Ba3OSe2 (C2/c) | r2SCAN+rVV10 shifted to the HSE06 gap | real part of the refractive index for E ∥ b at 589 nm: 2.20 | a-axis refractive index at 589 nm: 2.21 | refractive index at 589 nm normal to the ab plane: 2.23
super-tetragonal FeBiO3 | r2SCAN+U | oxygen 2p occupation number per atom: 5.1 | occupied O 2p band center relative to the valence band maximum: -2.74 eV